DFT results

formula	space group	system	functional	remark	result
Ca₄Ir₆O₁₉	I23, No. 197	-	DFT-r2SCAN	-	Ir spin moment magnitude (with SOC) 0.42 μB
Cs₅Au₄At	I4/m, No. 87	197Au Mössbauer spectroscopy	DFT-r2SCAN	-	nuclear quadrupole splitting of Au 0.08 mm/s; gold electric field gradient (Vzz) 0.74 ×10²¹ V/m²; EFG asymmetry (Au) 0.42
orthorhombic calcium zirconate	Pnma, No. 62	Nb replacing Zr, in the growth environment that most promotes this defect	r2SCAN with HSE06 band edges	further charges may be stable	E_form (EF at midgap) -1.15 eV
NaFe₂Br₈	P1̄, No. 2	-	r2SCAN+U+rVV10 shifted to the HSE06 gap	-	n(0) 2.09; clamped-ion dielectric permittivity ε(∞) 4.40; refractive index n (λ = 589 nm) 2.05; long-wavelength Δn 0.338; birefringence value (Δn) at λ = 589 nm 0.370; absorption threshold for vertical transitions at α = 1 μm⁻¹ 1.57 eV
BaCa3Au4	P4/mmm	-	DFT-r2SCAN	-	gold electric field gradient (Vzz) 7.54 ×10²¹ V/m²; EFG asymmetry (Au) 0.48
Zr₂BrCl₅	Amm2, No. 38	-	r2SCAN+rVV10 shifted to the HSE06 gap	-	refractive index n (λ = 589 nm) 1.67
calcium nitride fluoride	Fd3̄m, No. 227	Mn replacing Ca, in the growth environment that most promotes this defect	r2SCAN with HSE06 band edges	-	ΔEf(q = +1) with the Fermi energy at the VBM -0.93 eV; ΔEf(q = 0) with the Fermi energy at the VBM 0.72 eV
rhombohedral lanthanum oxyfluoride	-	Cl replacing O, in the growth environment that most promotes this defect	r2SCAN with HSE06 band edges	-	E_form (EF at midgap) 0.28 eV